We ran DFT (r2SCAN) on the (10-1) Ga8Co9Sb2 surface (P-1, #2) and found that its surface energy per unit area is 1.13 J/m².
When the (111) SnRu4Hf2Si surface (P4/mmm, #123) is calculated with DFT (r2SCAN), the surface energy per unit area is 2.45 J/m².
Experimentally, WBaO4 (I41/a) has a density of 6.4 g/cm³ (tetragonal). We ran r2SCANh on scheelite-type WBaO4 (I4_1/a, #88) and found that its calculated direct band gap is 6.22 eV, its bandgap calculated with spin–orbit coupling (SOC) is 6.12 eV, its volumetric mass density is 6.36 g/cm³ and its signed distance to the hull of all other phases (positive above) is -92 meV per atom.
We ran derived from HSE06, and from the study of self-trapping (r2SCAN+rVV10, with the carrier's self-interaction removed), with any spin-orbit correction on Ge2ClF3 (P2_12_12_1, #19) and found that its calculated band gap (including any spin-orbit correction) minus the self-trapped hole level depth is 1.84 eV.
We ran DFT (r2SCAN) on the (10-17) Al2Fe4Ta surface (R-3m, #166) and found that its surface energy per unit area is 2.32 J/m².
We ran DFT (r2SCAN) on CsHf8N11 (P-3m1) and found that its heat of formation is -1.48 eV/atom.
When N substituting for O (N(O)) in Ag2Te4O11 (P-1, #2) is calculated with the study of a defect (r2SCAN, against HSE06's band edges), the ΔHf of the defect at EF = E_VBM + Eg/2 in its most favorable growth limit is 4.20 eV.
We ran DFT (r2SCAN) on Al3InN4 (Cm, #8) and found that its volumetric mass density is 4.50 g/cm³, its signed distance to the hull of all other phases (positive above) is 85 meV per atom and its E_coh is 5.20 eV/atom.
When a neutral Nb-site vacancy (V(Nb)) in Nb2MgO4 (Cc, #9) (Nb-rich chemical potentials) is calculated with DFT (r2SCAN), the formation energy E_f is 2.75 eV.
We ran DFT (r2SCAN) on W3Rh2O12 (Cmm2, #35) and found that its heat of formation is -1.79 eV/atom.
When the (0001) AgHf16C12S8 surface (P-3m1, #164) is calculated with DFT (r2SCAN), the surface energy per unit area is 0.27 J/m².
When the (0001) surface of CdTa3S6 (P6322) (slab: large) is calculated with DFT (r2SCAN), the ΔE_H* (r2SCAN) is -0.56 eV.
We ran DFT (PBEsol) on Ir3Si4 (I4_122, #98) and found that its heat of formation is -0.58 eV/atom.
We ran DFT (r2SCAN) on the (10-2) MgBAsO5 surface (P2_1/c, #14) and found that its surface energy per unit area is 0.99 J/m².
We ran r2SCAN+rVV10 on the (001) surface of NiTe3 (C2/m) (no spin) and found that its work function Φ is 4.47 eV.
We ran hybrid DFT (HSE06) on GaZn3AgS5 (P1, #1) and found that its total magnetic moment per atom is 0.00 μB per atom.
We ran r2SCAN+rVV10, harmonic on Bi3Sr (Pm-3m, #221) and found that its lowest zone-centre optical mode frequency calculated with r2SCAN (negative if imaginary) is 58 cm⁻¹, its r2SCAN wavenumber of the highest optical mode at Γ excluding the non-analytical term is 120 cm⁻¹, its r2SCAN frequency of the softest cell-doubling mode (imaginary shown as negative) is 13 cm⁻¹, its phonon ω_min (r2SCAN, negative if imaginary, else 0) is 0 cm⁻¹, its maximum phonon energy ħω_max (r²SCAN) is 120 cm⁻¹ and its average phonon frequency (r2SCAN) is 63 cm⁻¹.
Measurements on ZnI2 (I41/acd) find a band gap of 4.75 eV. We ran hybrid DFT (HSE06) on ZnI2 (I4_1/acd, #142) and found that its calculated direct band gap is 3.87 eV and its bandgap calculated with spin–orbit coupling (SOC) is 3.51 eV.
When Al3HS4 (C2, #5) is calculated with DFT (r2SCAN), the modulus of rigidity (G) is 15 GPa and the E is 40 GPa.
We ran hybrid DFT (HSE06) on MnTi7O16 (P-1) and found that its calculated bandgap is 3.15 eV.
We ran DFT (r2SCAN) on W4Cu2O13 (P1, #1) and found that its mean atomic volume is 12.9 Å³/atom.
When RuBaLi2Si (P4/nmm, #129) is calculated with DFT (r2SCAN), the total magnetic moment per atom is 0.00 μB per atom.
We ran DFT (r2SCAN) on the (10-1) Ti2S3 surface (C2/m, #12) and found that its OH adsorption energy (r2SCAN) is -0.64 eV, its ΔE_Cl* (r2SCAN) is -0.93 eV and its r2SCAN adsorption energy of Cl relative to that of OH is -0.29 eV.
We ran DFT (r2SCAN) on LaY2Al5O12 (I41/acd) and found that its volumetric mass density is 4.77 g/cm³, its signed distance to the hull of all other phases (positive above) is 33 meV per atom and its E_coh is 6.74 eV/atom.